Computed values

Se7TeW4 (No. 156), (0001)-plane biaxial strain: -1.2%; PET-MAD-S 1.6+D3(BJ) (machine-learned potential); V/N 21 A^3/atom
Br3Cl3Cs2Sn2 (No. 25), (001)-plane biaxial strain: +2.4%; r²SCAN; orientationally averaged effective hole mass (harmonic average) 0.181 mₑ; strain energy 3.580 meV/atom; avg. in-plane stress (+ = tension) 0.592 GPa
NbP8Ta (No. 123); PET-OMat-S (machine-learned potential); V/N 17 A^3/atom
artroeite (AlF3H2O2Pb), (001)-plane biaxial strain: +1.2%; PBE; longest O–neighbour distance in the first coordination sphere 0.983 Å; lattice strain Δd/d_0 of the (001) planes -0.741 %
CdMgTe3Zn (No. 156); PBE; lattice constant a 4.547 Å; unit cell dimension c 22.37 Å; theoretical density 4.849 g/cm³; average nearest-neighbor distance ⟨d_NN⟩ 2.756 Å
Ge3Si3N8 (C2), +1.5% biaxial strain in the (010) plane; PBE; lattice constant a 9.604 Å; cell parameter along the b axis 6.603 Å; unit cell dimension c 6.745 Å; theoretical density 4.505 g/cm³; average nearest-neighbor distance ⟨d_NN⟩ 1.786 Å; d_min(N–first shell) 1.751 Å
NaO6YZr2 (No. 38), at a pressure of 6 GPa; PBEsol; calculated energy gap 3.4 eV
Al5CuW2 (No. 123), (110)-plane biaxial strain: -0.8%; PBE (remark: doubtful: the result may have an error that comes from the set-up or the analysis); strain energy 2.670 meV/atom
zirconium titanate (No. 31), (001)-plane biaxial strain: -1%; PBEsol (remark: doubtful); orientationally averaged effective hole mass (harmonic average) 3.590 mₑ
HfSe4Zr (No. 115); PET-OMAD-S (machine-learned potential) (remark: without LO-TO splitting); highest Γ-point phonon frequency 236 cm^-1
tetragonal BTO, (001)-plane biaxial strain: +1%; CHGNet 0.3.0+D3(BJ) (machine-learned potential); strain energy 2.052 meV/atom; avg. in-plane stress (+ = tension) 2.510 GPa
HfCoSn (P-62c); PBE; total magnetic moment per atom 0.0 μ_B/atom
Ge5Pb3 (No. 8), fixed Sn3Ge5 cell; PBEsol; average nearest-neighbor distance ⟨d_NN⟩ 2.734 Å; mean Pb-site bond distance (CN = 4) 3.036 Å
CoGeNiSi (No. 25), -3% (100) biaxial strain, out-of-plane dimension fixed; LAK; Fermi velocity averaged over the Fermi surface 3.243 10⁵ m/s
Be3CoMnZn3 (No. 115), [110], [001] shear strain component = +3%; LDA; average nearest-neighbor distance ⟨d_NN⟩ 2.357 Å; d_min(Be–first shell) 2.316 Å; longest Be–neighbour distance in the first coordination sphere 2.531 Å
PtS (P42/mmc), +3.6% shear strain between [110] and [001]; PBEsol; strain energy 2.099 meV/atom; σ_shear 1.028 GPa
C2Li3NaO6 (No. 12), at a pressure of 12 GPa; HSE06@PBE; calculated energy gap 6.4 eV
TaMo3 (Cmmm); LAK; DOS near E_F (about ±0.2 eV) 0.441 states/eV per atom; Fermi velocity averaged over the Fermi surface 6.882 10⁵ m/s
CaNb2O6Sr (No. 225); PBEsol; formation energy per atom -2.9 eV/atom
alpha-quartz silicon dioxide (No. 154), (0001)-plane biaxial strain: +1.2%; PBEsol+D3(BJ) (remark: doubtful); orientationally averaged effective hole mass (harmonic average) 3.241 mₑ
wurtzite LiF (P63mc), +2% biaxial strain in the (11-20) plane; PBEsol; static ε_r 4 [measured: unstrained LiF (Fm-3m): static permittivity 9.27 (298 K, static field)]
Co2F18Sr2Zn5 (No. 2); r²SCAN; largest single-site spin moment (m_max) 2.760 μ_B
BaNiSnTe4 (No. 82); PET-OMat-S (machine-learned potential); V/N 33 A^3/atom
Hf2S8TiZr (No. 10), ε_[010] = +1.5%, uniaxial; PBE+D3(BJ) (remark: without LO-TO splitting); highest Γ-point phonon frequency 335 cm^-1
nisbite (nickel diantimonide), -1.5% (010) biaxial strain, out-of-plane dimension fixed; PBE; DOS near E_F (about ±0.2 eV) 0.422 states/eV per atom; strain energy 6.493 meV/atom; avg. in-plane stress (+ = tension) -3.300 GPa
O3TiV (No. 221), at a pressure of 4 GPa; PBE+rVV10L; total magnetic moment per atom 0.6 μ_B/atom
Al2O6SrZr (No. 121), at a pressure of 10 GPa; PBEsol; volume change -4.525 %
Ge7Si (No. 215), (110)-plane biaxial strain: -2%; Tersoff (force field); V/N 22 A^3/atom
Cu2NiSn (No. 38), ε_[100] = +1.5%, uniaxial; PBEsol; DOS near E_F (about ±0.2 eV) 0.426 states/eV per atom; strain energy 1.570 meV/atom; uniaxial stress σ (positive in tension) 2.591 GPa
CoCu2Ni (No. 156), (0001)-plane biaxial strain: -2%; LDA; total magnetic moment per atom 0.5 μ_B/atom
F2GeNi2O4 (No. 62); PBEsol; total magnetic moment per atom 0.2 μ_B/atom
FeS, sheet, -0.75% uniaxial strain in its plane, at right angles to a shortest lattice vector; r²SCAN; DOS near E_F (about ±0.2 eV) 0.455 states/eV per atom